First-principles data

pristine Ru(0001), reaction Hf(NMe2)4 → Hf(NMe2)3* + NMe2* (Hf(NMe2)4 = tetrakis(dimethylamido)hafnium) at a full inhibitor layer of benzenethiol (bound by PhSH → C6H5* + S* + ½ H2; 1.9 per nm²), 1.57 nm² cell by rev-vdW-DF2//r2SCAN+rVV10 (remark: not checked against measurements; the inhibitors move aside, over an unknown barrier) -> reaction energy to the adsorbed products, relative to the separated reactants 0.38 eV
the reaction MoO(CH3)Cl* → Mo(CH3)Cl* + O* on Mo(110) by rev-vdW-DF2 (remark: this method puts whole depositions too far uphill) -> reaction energy at infinite separation of the adsorbed species -0.78 eV